We ran PBEsol on HSE06 geometries on interstitial Ti in monoclinic HfO2 (P21/c) (charge +1, spin 1/2, about Ci symmetry, nucleus: Hf with 7 O at 2.03 to 2.24 Å, 3.3 Å from the atom with the most spin, mean of 2 alike) (remark: hardly checked against measurements for such a metal; the isotropic part lacks core polarization) and found that its Hf-177 isotropic HFCC is 2.33 MHz and its axial hyperfine constant b of hafnium-177 with A∥ = a + 2b is 0.24 MHz.